First-principles data

Task: estimate the r2SCAN+rVV10 result for Zn ad-cluster of 3 atoms on W(110) (lowest in energy among the flat-lying isomers).
Answer: shortest Zn-Zn bond length in the cluster 2.64 Å, d<sub>min</sub> to surface W 2.56 Å, total Bader charge of the cluster -0.24 e, sum of the Hirshfeld spin moments of the cluster atoms 0.0 μ_B and adhesion energy from a single-point free-cluster reference at the supported geometry (positive if bound) 5.94 eV

Q: What does r2SCAN+rVV10 give for Zn_5/ML-WSe<sub>2</sub> (ML = monolayer) (lowest in energy among the flat-lying isomers)?
A: The shortest Zn-Zn bond length in the cluster is 2.55 Å, the d<sub>min</sub> to surface Se is 3.06 Å, the total Bader charge of the cluster is 0.34 e, the sum of the Hirshfeld spin moments of the cluster atoms is 0.0 μ_B and the adhesion energy from a single-point free-cluster reference at the supported geometry (positive if bound) is 1.54 eV.

Task: estimate the r2SCAN+rVV10 result for Zn_3 cluster on Si(111):H with each top-layer Si atom bonded to one H (lowest in energy among the flat-lying isomers).
Answer: shortest Zn-Zn bond length in the cluster 2.66 Å, d<sub>min</sub> to surface H 2.43 Å, total Bader charge of the cluster 0.10 e, sum of the Hirshfeld spin moments of the cluster atoms 0.0 μ_B and adhesion energy from a single-point free-cluster reference at the supported geometry (positive if bound) 0.52 eV

Task: estimate the DFT (PBEsol) result for a 5-atom Zn cluster on bare TiN(111), ending in Ti (lowest flat-lying form) (remark: includes a change of the slab's own moment; the slab's magnetism may be an artefact).
Answer: shortest Zn-Zn bond length in the cluster 2.63 Å, d<sub>min</sub> to surface Ti 2.51 Å, total Bader charge of the cluster -2.28 e, sum of the Hirshfeld spin moments of the cluster atoms 0.0 μ_B and adhesion energy from a single-point free-cluster reference at the supported geometry (positive if bound) 9.30 eV

Q: What does r2SCAN+rVV10 give for a 3-atom Zn cluster on bare AlN(10-10) (lowest flat-lying form) (remark: the flat form isn't level)?
A: The shortest Zn-Zn bond length in the cluster is 2.46 Å, the d<sub>min</sub> to surface N is 1.97 Å, the total Bader charge of the cluster is -0.04 e, the sum of the Hirshfeld spin moments of the cluster atoms is 0.0 μ_B and the adhesion energy from a single-point free-cluster reference at the supported geometry (positive if bound) is 3.28 eV.